Simulation summary

Formula  Space group  Case  Theory  Remark  Incompressibility [GPa]
Ir3AgCu2  P3m1  -  MACE-MPA-0 (machine-learned potential)  -  210
Al4P3Bi  I-42m  lattice parameters set to Ga4P3Bi values  r²SCAN  -  79
Pd5Cu  P-6m2  -  EAM (force field)  -  180
Gd2NiZn3  Pmm2  -  MACE-MPA-0 (machine-learned potential)  -  61
ScTiHfN  P-3m1  -  HSE  -  130
Ti2CrZn  P4/mmm  -  r²SCAN  -  140
Mg4AuCu2Al  C2/m  -  PET-OMat-S (machine-learned potential)  doubtful  66
NaScTi2O6  R3  -  GGA-PBEsol  -  151
Ni5GaP  P4/mmm  -  r²SCAN  -  207
MgAgHg2Te4  Ama2  -  GGA-PBEsol  -  42
Al3Se2S  Immm  -  PET-MAD-S 1.6 (machine-learned potential)  -  66
Pt5GeP  P4/mmm  -  GAM  -  193
TaNi4  R-3m  -  r²SCAN  -  192
CaRhCoSnSi  Imm2  -  SevenNet-0 (machine-learned potential)  -  88
Ir7Ga  Fm-3m  -  HSE  -  357
LuFeSi  Pnma  -  GGA-PBEsol  -  141